Simulation summary

Compound  Symmetry  System  lab value  Theory  Remark  Result
MgZr5N6  C2/m  -  -  PBEsol  -  mean surface energy of the equilibrium shape 1.563 J/m²; flatness of the equilibrium shape 1; elongation of the equilibrium shape 1; sphericity of the equilibrium shape 0.81; formation energy of a 5 nm particle -1.637 eV per atom
ThRu2P2  Pnma  -  -  r²SCAN  -  net magnetic moment 0.00 μB per atom
B2 ScCu  -  -  -  r²SCAN  -  net magnetic moment 0.00 μB per atom
Pr2MgSi2 (201) surface  P4/mbm  -  -  r²SCAN  -  surface energy 1.14 J/m²
Co5Ga  C2/m  C_i  -  r²SCAN  -  binding energy of one added C atom -1.09 eV; volume that one added C atom takes up 2.8 Å³; change of the cell's net moment with one C atom added -2.87 μB
Pt2CuAl  P4/mmm  -  -  r²SCAN  -  root-mean-square Fermi velocity 7.42 10⁵ m/s; plasma frequency along a 3.79 eV; plasma frequency along b 3.79 eV; plasma frequency along c 5.18 eV
BaZr(AsO4)2  C2/m  start: r²SCAN  -  GW (G0W0@r²SCAN)  -  computed band gap 6.89 eV
ordered Ba1.5Sr0.5CaWO6 (211) surface  P1  -  -  r²SCAN  -  surface energy 1.15 J/m²
NiAs-type MnAs  -  -  saturation moment per atom 1.7 μB (NiAs type, 0 K)  OFR2  the magnetic order is undecided  net magnetic moment 1.54 μB per atom
Cs5P2I (102) surface  I4/mcm  -  -  the study of adsorption in HSE06+D4 (starting from r²SCAN+rVV10's structures)  -  adsorption energy of CO by HSE06+D4 -1.30 eV
LaTi2Ir2  I4/mmm  interstitial O  -  r²SCAN  -  binding energy of one added O atom 3.41 eV; volume that one added O atom takes up 4.3 Å³; change of the cell's net moment with one O atom added 0.00 μB
Bi3In5Se12  Ia-3d  -  -  HSE06+D3  -  volume 26.9 Å³ per atom